{"compound": "alpha-CF4", "space_group": "C2/c", "system": "at 4 GPa", "method": "r2SCAN0", "theoretical Eg [eV]": 13.94}
{"compound": "MgZr4Co5", "space_group": "P4/mmm", "method": "r2SCAN", "spin polarization near EF [%]": 29.92}
{"compound": "Ti2Pd3Au4", "space_group": "C2/m", "method": "r2SCAN", "formation energy [eV/atom]": -0.48}
{"compound": "GaAl2N2As", "space_group": "P3m1", "system": "(10-10) in-plane biaxial strain of +1.5%, no out-of-plane cell relaxation", "method": "HSE06", "electronic density of states near the Fermi level (within about 0.4 eV) [states/eV per atom]": 0.083}